Calculated properties

When an O atom (bonded to 2 In and 1 Zn; to 3 In and 1 Zn without the defect; 3.09 Å from the defect) at interstitial H (charge -1; as H on metal; nearest metals Zn at 1.7 Å, In at 1.9 Å, Zn at 2.9 Å, Zn at 3.4 Å and Ga at 3.5 Å) in In-Ga-Zn oxide (amorphous, 2:1:3 metal atomic ratio) is calculated with DFT-r2SCAN (remark: such values missed their lab check; a learned potential made the glass; usually not the lowest form at this charge; includes a lasting rearrangement of the glass), the quadrupole coupling C_Q of ¹⁷O is 3.61 MHz and the field-gradient asymmetry η is 0.84.